Simulation summary

rutile GeO2, +1.8% shear deformation between [001] and [100] by rigid-ion Morse (force field) -> lowest optical phonon at the zone centre (negative if imaginary) 216.1 cm⁻¹
orthorhombic RuC2 (Immm) by HSE06 -> volume 9.1 Å³/atom
monoclinic Au2HgSnSeTe3 (Cm) by PBEsol -> density of states within about 0.2 eV of the Fermi level 0.156 states/eV per atom, shear modulus (Hill average) 13.21 GPa, Young's modulus (Hill average) 36.27 GPa, Poisson's ratio (Hill average) 0.373, longitudinal speed of sound in a polycrystal 2.884 km/s, transverse speed of sound in a polycrystal 1.298 km/s
orthorhombic Y4OS3 (Cmmm) by HSE06 -> calculated band gap 0.00 eV
orthorhombic YbAgRuSi2 (F222) by optB88-vdW (remark: doubtful: it includes the strain energy of another functional's geometry) -> energy of mixing from YbRu2Si2 and YbAg2Si2 in the I4/mmm structure 123.8 meV/atom
trigonal AlBN2 (P3m1), biaxially strained by +0.5% in the (0001) plane by HSE06 -> calculated smallest direct gap 6.472 eV
hexagonal Nb2W3C2N3 (P-6m2) by MACE-MPA-0 (machine-learned potential) -> lowest optical phonon at the zone centre (negative if imaginary) 53.52 cm⁻¹
orthorhombic Cu2GeS3 (Imm2), -2.25% strain applied along the [010] axis by HSEsol -> energy relative to the unstrained cell 3.211 meV/atom, uniaxial stress, positive in tension -2.517 GPa
In5PAs2Sb2 (C2/m), +2.25% shear strain between [001] and [010] by PBEsol -> density of states within about 0.2 eV of the Fermi level 0.493 states/eV per atom, energy relative to the unstrained cell 1.178 meV/atom, shear stress 0.684 GPa
trigonal Hf2WSe2Te4 (P3m1) by rVV10 -> density of states within about 0.2 eV of the Fermi level 0.309 states/eV per atom, shear modulus (Hill average) 22.62 GPa, Young's modulus (Hill average) 55.54 GPa, elastic constant C11 90.96 GPa, elastic constant C12 17.30 GPa, elastic constant C13 15.35 GPa
orthorhombic Ag2SnSTe2 (Cmc21) by optPBE-vdW -> shear modulus (Hill average) 10.12 GPa, Young's modulus (Hill average) 27.84 GPa, highest zone-centre vibration of the computed cell 254.4 cm⁻¹, Poisson's ratio (Hill average) 0.376, longitudinal speed of sound in a polycrystal 3.049 km/s, transverse speed of sound in a polycrystal 1.359 km/s
Ti2Ru3Al (P4/mmm) by WC -> density of states within about 0.2 eV of the Fermi level 0.440 states/eV per atom
cubic Dy2CuAu (Fm-3m), +1.5% shear deformation between [110] and [001] by PBEsol -> mean distance to the nearest neighbour 3.005 Å, shortest distance from Au to its first shell of neighbours 3.009 Å, longest distance from Au to its first shell of neighbours 3.047 Å
cubic SiSe2 (Pa-3) by HSE06 -> lowest optical phonon at the zone centre (negative if imaginary) 31.48 cm⁻¹
tetragonal RbCs2NbO4 (I-42m) by r2SCAN -> formation energy -2.31 eV/atom
Ta3MoCo2 (Fmm2) by r2SCAN -> volume 14.9 Å³/atom